First-principles data

[PBEsol] niobium gallium carbide (Nb2GaC) (#160): bulk modulus B0 = 192 GPa
[PET-MAD-S 1.6 (machine-learned potential)] ordered CuCdS0.5Se1.5 (#65): Hill shear modulus = 28.27 GPa, isotropic Young's modulus in the Voigt–Reuss–Hill (VRH) scheme = 75.90 GPa, νH = 0.342, longitudinal wave velocity of the polycrystalline aggregate = 4.226 km/s, polycrystalline transverse sound velocity = 2.070 km/s, Debye temperature from elastic wave velocities = 257.0 K